Computed values

Within SCAN+rVV10, Fe4Pt2Pd2GaSi2Ge in I4mm (remark: doubtful: it includes the strain energy of another functional's geometry) is found to have a formation energy referenced to the P4mm phases of Fe2PtPdSiGe and Fe2PtPdGaSi of 0.775 meV atom⁻¹.